Computed values

compound  system  theory  remark  A(¹¹⁹Sn) principal value (smallest in magnitude) [MHz]  principal ¹¹⁹Sn hyperfine coupling constant of intermediate magnitude [MHz]  principal ¹¹⁹Sn hyperfine coupling constant of largest magnitude [MHz]
cassiterite (O2Sn)  (Ga_Sn–Nb_Sn) defect complex, charge +1, spin 1/2, about Cs symmetry, nucleus: Sn with 6 O at 2.05 to 2.09 Å, 4.85 Å from the atom with the most spin, mean of 2 alike  HSE06  the isotropic part lacks core polarization  11.3  13.2  13.3